Simulation summary

When ordered Sc$_{0.6}$Ga$_{0.2}$Al$_{0.2}$N in I4mm, #107 is calculated with r²SCAN, the ΔE$_f$ is -1.53 eV atom⁻¹.
We ran SOGGA on LiBa$_2$NbO$_6$ in Fm$\bar{3}$m, #225 (remark: doubtful: a missing or small moment may come from starting with too little spin, or none) and found that its ΔE$_f$ is -2.38 eV atom⁻¹.
We ran SevenNet-0+D3(BJ) (machine-learned potential) on LuSbI6 in C2 and found that its ΔE$_f$ is -1.22 eV atom⁻¹.
We ran HSE06 on ordered Hg$_{0.4}$Zn$_{0.6}$S$_{0.6}$Se$_{0.4}$ in R3m, #160 (remark: doubtful: it includes the strain energy of another functional's geometry) and found that its ΔE$_f$ is -0.60 eV atom⁻¹.
When Ir$_2$Hg$_5$ in C2/m, #12 is calculated with PET-OMAD-S (machine-learned potential), the ΔE$_f$ is 0.26 eV atom⁻¹.
We ran HSE06 on KBrCl$_2$ in R$\bar{3}$m, #166 and found that its ΔE$_f$ is -1.11 eV atom⁻¹.
When Ti$_3$MoRu$_2$ in Cmmm, #65 is calculated with PET-OMAD-S (machine-learned potential), the ΔE$_f$ is -0.52 eV atom⁻¹.
We ran rVV10 on ScInCl$_4$Br$_2$ in C2, #5 and found that its ΔE$_f$ is -1.72 eV atom⁻¹.
We ran r²SCAN on Rb3CO3F in P63/m and found that its ΔE$_f$ is -2.12 eV atom⁻¹.
We ran r²SCAN on SrHN in Cmcm, #63 and found that its ΔE$_f$ is -0.81 eV atom⁻¹.
We ran PET-MAD-S 1.6 (machine-learned potential) on ordered In$_{0.6}$Ga$_{0.4}$As$_{0.2}$Sb$_{0.8}$ in Imm2, #44 and found that its ΔE$_f$ is -0.25 eV atom⁻¹.
We ran PBEsol on Ru3ZnSi2 in P4/mmm and found that its ΔE$_f$ is -0.52 eV atom⁻¹.
We ran r2SCAN+SOC on Ba$_2$PtAl$_2$ in R$\bar{3}$m, #166 and found that its ΔE$_f$ is -0.63 eV atom⁻¹.
When Sr2Sc2O5 in P4/mmm is calculated with r2SCAN+D3(BJ), the ΔE$_f$ is -3.48 eV atom⁻¹.
When AlClIBr in P1, #1 is calculated with rVV10, the ΔE$_f$ is -1.33 eV atom⁻¹.
We ran PBEsol on SnVAsO$_6$ in P312, #149 (remark: not the ground state) and found that its ΔE$_f$ is -1.69 eV atom⁻¹.
When SnHgSe$_2$ in R3m, #160 is calculated with r2SCAN+rVV10, the ΔE$_f$ is -0.20 eV atom⁻¹.
We ran PBEsol on ordered Sr$_{0.5}$Ca$_{0.5}$O in R$\bar{3}$m, #166 and found that its ΔE$_f$ is -2.92 eV atom⁻¹.
When ordered MgS$_{0.4}$Te$_{0.6}$ in I$\bar{4}$m2, #119 is calculated with HSE06, the ΔE$_f$ is -1.22 eV atom⁻¹.
We ran HSE06 on TaW$_2$N$_3$ in R32, #155 (remark: doubtful: it includes the strain energy of another functional's geometry) and found that its ΔE$_f$ is -0.44 eV atom⁻¹.
When Pt$_3$Si in Pm$\bar{3}$m, #221 is calculated with HSE06, the ΔE$_f$ is -0.45 eV atom⁻¹. As measured, Pt3Si (phase not stated) has a formation enthalpy of -210.9 kJ/mol.
When ordered Ga$_{1.5}$Al$_{0.5}$NSb in Cmm2, #35 is calculated with HSE06, the ΔE$_f$ is 0.00 eV atom⁻¹.
We ran PBEsol on TaW$_3$Nb$_2$ in Cmm2, #35 and found that its ΔE$_f$ is -0.03 eV atom⁻¹.
We ran r2SCAN+SOC on PtPdIn in C2/m, #12 and found that its ΔE$_f$ is -0.50 eV atom⁻¹.